Calculated properties

triclinic Ag1 Al1 Ge1 S4 (space group P1, triclinic)
functional: TASK
theoretical bandgap: 0.62 eV

cubic Cs2 I6 Nb1 (space group Fm-3m, cubic)
functional: DFT-LDA
remark: doubtful: it includes the strain energy of another functional's geometry
E_f: -1.44 eV/atom

bcc Sb
functional: vdW-DF
density of electronic states g(E) within roughly 0.2 eV on either side of the Fermi level: 0.710 states/eV per atom
average vF: 12.69 10⁵ m/s

orthorhombic F3 P1 S1 (space group Pmn21, orthorhombic), at 2 GPa
functional: r²SCAN+D3(BJ)
directionally averaged hole effective mass (harmonic mean): 1.631 m₀

fcc Ar (space group Fm-3m, cubic)
functional: HSE06+BSE
remark: doubtful: the result may owe much to the strain of another method's geometry
Eb^exc of the direct-exciton ground state: 2.546 eV
photon energy of the first optically allowed exciton resonance: 7.617 eV
index of refraction n at a wavelength of 589 nm accounting for electron-hole attraction: 1.384
experimental value: exciton binding energy 2.08 eV (solid, 20 K, n = 1 exciton, including central cell correction, vacuum ultraviolet reflectance), refractive index 1.29 (solid, at 488 nm, 60 K)

tetragonal Ru1 Sn2 (space group P4/mmm, tetragonal)
functional: GGA-PBEsol
E_f: -0.14 eV/atom

triclinic O5 S1 Sc2 (space group P1, triclinic), at 5 GPa
functional: CAM-B3LYP
theoretical Eg (direct): 8.767 eV

tetragonal Ba1 F1 Lu1 Te2 (space group P4/mmm, tetragonal)
functional: WC
compression modulus: 54 GPa